Calculated properties

Compound  System  Theory  Remark  Result
N on O's site in amorphous In-Ga oxide (In:Ga = 1:1)  at an O site originally bonded to Ga at 1.84 Å, Ga at 1.86 Å, In at 2.08 Å  HSE06 (relaxed in HSE06)  a learned potential made the glass; not checked against measurements, and a related check on crystals missed; one site in one model  V_O filling energy per ½N₂ (charge 0 vacant, -1 occupied, ε_F at the CBM, negative if energy is released) 0.52 eV; V_O filling energy per ½N₂ (charge +2 vacant, -1 occupied, ε_F at the CBM, negative if energy is released) 1.23 eV
F on O's site in amorphous In-Ga-Zn oxide (In:Ga:Zn = 10:1:1)  at an O site originally bonded to Zn at 2.03 Å, In at 2.13 Å, In at 2.16 Å, In at 2.37 Å  HSE  a learned potential made the glass; not checked against measurements; one site in one model  V_O filling energy per ½F₂ (charge 0 vacant, +1 occupied, ε_F at the CBM, negative if energy is released) -4.25 eV; V_O filling energy per ½F₂ (charge +2 vacant, +1 occupied, ε_F at the CBM, negative if energy is released) -3.73 eV
nitrogen-on-oxygen substitutional defect in InGaZnO₄ (amorphous, low density, 5.24 g/cm³)  O site with d(O–Ga) = 1.82 Å, d(O–Zn) = 1.90 Å, d(O–In) = 2.11 Å in the defect-free cell  HSE06 (relaxed in HSE06)  a learned potential made the glass; not checked against measurements, and a related check on crystals missed; one site in one model; includes a lasting rearrangement of the glass  V_O filling energy per ½N₂ (charge 0 vacant, -1 occupied, ε_F at the CBM, negative if energy is released) 0.24 eV; V_O filling energy per ½N₂ (charge +2 vacant, -1 occupied, ε_F at the CBM, negative if energy is released) -0.79 eV
a-InGaZnO (In:Ga:Zn = 1:4:1) with one O atom replaced by F  site: O, original bonds: O–Ga 1.80 Å, O–Ga 1.81 Å, O–Ga 2.03 Å  HISS  a learned potential made the glass; not checked against measurements; one site in one model  V_O filling energy per ½F₂ (charge 0 vacant, +1 occupied, ε_F at the CBM, negative if energy is released) -3.51 eV; V_O filling energy per ½F₂ (charge +2 vacant, +1 occupied, ε_F at the CBM, negative if energy is released) -6.82 eV
a-InGaZnO (In:Ga:Zn = 1:3:6) with one O atom replaced by F  O site with Ga–O = 1.79 Å and Zn–O = 1.90, 2.00 Å before defect formation  r²SCAN  a learned potential made the glass; not checked against measurements; one site in one model; a lower form of another sort isn't counted  V_O filling energy per ½F₂ (charge 0 vacant, +1 occupied, ε_F at the CBM, negative if energy is released) -4.04 eV; V_O filling energy per ½F₂ (charge +2 vacant, +1 occupied, ε_F at the CBM, negative if energy is released) -3.48 eV
F on O's site in amorphous In-Ga-Zn oxide (In:Ga:Zn = 1:1:4)  at an O site originally bonded to Ga at 1.84 Å, Zn at 1.99 Å, In at 2.18 Å, Zn at 2.25 Å  r²SCAN  a learned potential made the glass; not checked against measurements; one site in one model  V_O filling energy per ½F₂ (charge 0 vacant, +1 occupied, ε_F at the CBM, negative if energy is released) -4.74 eV; V_O filling energy per ½F₂ (charge +2 vacant, +1 occupied, ε_F at the CBM, negative if energy is released) -4.74 eV
substitutional nitrogen impurity (N_O) in an amorphous oxide of In and Ga in the atomic ratio 3:1  3-fold O site, pre-defect distances 1.84/1.88 Å to Ga and 2.18 Å to In  HSE06 (relaxed in HSE06)  a learned potential made the glass; not checked against measurements, and a related check on crystals missed; one site in one model  V_O filling energy per ½N₂ (charge 0 vacant, -1 occupied, ε_F at the CBM, negative if energy is released) 0.16 eV; V_O filling energy per ½N₂ (charge +2 vacant, -1 occupied, ε_F at the CBM, negative if energy is released) 0.35 eV
substitutional fluorine impurity (F_O) in an amorphous oxide of Ga and Zn in the atomic ratio 1:1  O site with Ga–O = 1.80 Å and Zn–O = 1.85, 1.96 Å before defect formation  HISS  a learned potential made the glass; not checked against measurements; one site in one model; includes a lasting rearrangement of the glass  V_O filling energy per ½F₂ (charge 0 vacant, +1 occupied, ε_F at the CBM, negative if energy is released) -3.26 eV; V_O filling energy per ½F₂ (charge +2 vacant, +1 occupied, ε_F at the CBM, negative if energy is released) -5.54 eV
O-site F dopant in a-Ga₂O₃  site: O, original bonds: O–Ga 1.86 Å, O–Ga 1.89 Å, O–Ga 1.96 Å  DD-PBE0  a learned potential made the glass; not checked against measurements; one site in one model  V_O filling energy per ½F₂ (charge 0 vacant, +1 occupied, ε_F at the CBM, negative if energy is released) -3.40 eV; V_O filling energy per ½F₂ (charge +2 vacant, +1 occupied, ε_F at the CBM, negative if energy is released) -5.69 eV
F on O's site in amorphous In-Ga oxide (In:Ga = 1:5)  at an O site originally bonded to Ga at 1.84 Å, Ga at 1.90 Å, Ga at 1.98 Å  r²SCAN  a learned potential made the glass; not checked against measurements; one site in one model  V_O filling energy per ½F₂ (charge 0 vacant, +1 occupied, ε_F at the CBM, negative if energy is released) -4.44 eV; V_O filling energy per ½F₂ (charge +2 vacant, +1 occupied, ε_F at the CBM, negative if energy is released) -4.37 eV
Cl on O's site in amorphous In-Ga-Zn oxide (In:Ga:Zn = 4:2:3)  at an O site originally bonded to Ga at 1.89 Å, Ga at 1.92 Å, In at 2.29 Å, In at 2.30 Å  HSE  a learned potential made the glass; not checked against measurements; one site in one model  V_O filling energy per ½Cl₂ (charge 0 vacant, +1 occupied, ε_F at the CBM, negative if energy is released) -1.64 eV; V_O filling energy per ½Cl₂ (charge +2 vacant, +1 occupied, ε_F at the CBM, negative if energy is released) -0.72 eV
N on O's site in amorphous In-Ga-Zn oxide (In:Ga:Zn = 2:1:2)  at an O site originally bonded to Zn at 1.88 Å, Ga at 2.07 Å, In at 2.16 Å, In at 2.34 Å  HSE  a learned potential made the glass; not checked against measurements, and a related check on crystals missed; one site in one model  V_O filling energy per ½N₂ (charge 0 vacant, -1 occupied, ε_F at the CBM, negative if energy is released) 0.29 eV; V_O filling energy per ½N₂ (charge +2 vacant, -1 occupied, ε_F at the CBM, negative if energy is released) 0.96 eV
substitutional nitrogen impurity (N_O) in an amorphous oxide of In and Zn in the atomic ratio 1:2  at an O site originally bonded to Zn at 1.93 Å, Zn at 2.07 Å, Zn at 2.07 Å, Zn at 2.15 Å, Zn at 2.16 Å  HSE06 (relaxed in HSE06)  a learned potential made the glass; not checked against measurements, and a related check on crystals missed; one site in one model  V_O filling energy per ½N₂ (charge 0 vacant, -1 occupied, ε_F at the CBM, negative if energy is released) 0.31 eV; V_O filling energy per ½N₂ (charge +2 vacant, -1 occupied, ε_F at the CBM, negative if energy is released) 1.69 eV
O-site N dopant in a-In₂O₃  on the site of a host O formerly bound to In (2.12 Å), In (2.13 Å), In (2.26 Å) and In (2.36 Å)  HISS  a learned potential made the glass; not checked against measurements, and a related check on crystals missed; one site in one model  V_O filling energy per ½N₂ (charge 0 vacant, -1 occupied, ε_F at the CBM, negative if energy is released) 0.25 eV; V_O filling energy per ½N₂ (charge +2 vacant, -1 occupied, ε_F at the CBM, negative if energy is released) 0.04 eV
substitutional fluorine impurity (F_O) in an amorphous oxide of Ga and Zn in the atomic ratio 1:5  3-fold O site, pre-defect distances 1.82/1.84 Å to Ga and 1.98 Å to Zn  DD-PBE0  a learned potential made the glass; not checked against measurements; one site in one model  V_O filling energy per ½F₂ (charge 0 vacant, +1 occupied, ε_F at the CBM, negative if energy is released) -3.76 eV; V_O filling energy per ½F₂ (charge +2 vacant, +1 occupied, ε_F at the CBM, negative if energy is released) -4.92 eV
a-InGaZnO (In:Ga:Zn = 2:1:1) with one O atom replaced by F  O site, first shell in the undefected cell: 2 Zn at 1.91, 1.95 Å + 2 In at 2.18, 2.28 Å  HSE  a learned potential made the glass; not checked against measurements; one site in one model  V_O filling energy per ½F₂ (charge 0 vacant, +1 occupied, ε_F at the CBM, negative if energy is released) -4.77 eV; V_O filling energy per ½F₂ (charge +2 vacant, +1 occupied, ε_F at the CBM, negative if energy is released) -4.55 eV
substitutional chlorine impurity (Cl_O) in an amorphous oxide of In and Zn in the atomic ratio 2:1  site-averaged value  HISS  a learned potential made the glass; not checked against measurements  V_O filling energy per ½Cl₂ (charge +2 vacant, +1 occupied, ε_F at the CBM, negative if energy is released) -1.90 eV
substitutional fluorine impurity (F_O) in an amorphous oxide of In and Zn in the atomic ratio 1:1  nearest neighbors of the original O atom: Zn (1.96 Å), In (2.09 Å), In (2.14 Å), Zn (2.22 Å)  HISS  a learned potential made the glass; not checked against measurements; one site in one model  V_O filling energy per ½F₂ (charge 0 vacant, +1 occupied, ε_F at the CBM, negative if energy is released) -4.97 eV; V_O filling energy per ½F₂ (charge +2 vacant, +1 occupied, ε_F at the CBM, negative if energy is released) -4.90 eV
a-InGaZnO (In:Ga:Zn = 4:1:1) with one O atom replaced by Cl  original O-site coordination: 1 Zn + 3 In at 2.02, 2.16, 2.16 and 2.39 Å, respectively  r²SCAN  a learned potential made the glass; not checked against measurements; one site in one model  V_O filling energy per ½Cl₂ (charge 0 vacant, +1 occupied, ε_F at the CBM, negative if energy is released) -2.81 eV; V_O filling energy per ½Cl₂ (charge +2 vacant, +1 occupied, ε_F at the CBM, negative if energy is released) -2.12 eV
a-InGaZnO (In:Ga:Zn = 1:3:2) with one O atom replaced by F  fourfold-coordinated O site, originally 1.79 Å from Ga, 1.94 and 2.10 Å from two Zn, 2.41 Å from In  r²SCAN  a learned potential made the glass; not checked against measurements; one site in one model  V_O filling energy per ½F₂ (charge 0 vacant, +1 occupied, ε_F at the CBM, negative if energy is released) -3.85 eV; V_O filling energy per ½F₂ (charge +2 vacant, +1 occupied, ε_F at the CBM, negative if energy is released) -4.88 eV
a-InGaZnO (In:Ga:Zn = 5:1:3) with one O atom replaced by F  first coordination shell of the O site before defect formation: Ga 1.92 Å, Zn 2.14 Å, In 2.26 Å, In 2.28 Å  HSE  a learned potential made the glass; not checked against measurements; one site in one model  V_O filling energy per ½F₂ (charge 0 vacant, +1 occupied, ε_F at the CBM, negative if energy is released) -4.95 eV; V_O filling energy per ½F₂ (charge +2 vacant, +1 occupied, ε_F at the CBM, negative if energy is released) -4.40 eV
a-InGaZnO (In:Ga:Zn = 2:1:3) with one O atom replaced by F  fourfold-coordinated O site, originally 1.86 Å from Ga, 1.99 and 2.07 Å from two Zn, 2.24 Å from In  r²SCAN  a learned potential made the glass; not checked against measurements; one site in one model  V_O filling energy per ½F₂ (charge 0 vacant, +1 occupied, ε_F at the CBM, negative if energy is released) -3.81 eV
substitutional fluorine impurity (F_O) in an amorphous oxide of Ga and Zn in the atomic ratio 1:2  O site with Ga–O = 1.82 Å and Zn–O = 1.92, 1.99 Å before defect formation  HISS  a learned potential made the glass; not checked against measurements; one site in one model  V_O filling energy per ½F₂ (charge 0 vacant, +1 occupied, ε_F at the CBM, negative if energy is released) -4.44 eV; V_O filling energy per ½F₂ (charge +2 vacant, +1 occupied, ε_F at the CBM, negative if energy is released) -6.38 eV
F on O's site in amorphous Ga-Zn oxide (Ga:Zn = 5:1)  at an O site originally bonded to Ga at 1.81 Å, Ga at 1.87 Å, Ga at 1.96 Å  r²SCAN  a learned potential made the glass; not checked against measurements; one site in one model  V_O filling energy per ½F₂ (charge 0 vacant, +1 occupied, ε_F at the CBM, negative if energy is released) -3.97 eV; V_O filling energy per ½F₂ (charge +2 vacant, +1 occupied, ε_F at the CBM, negative if energy is released) -5.13 eV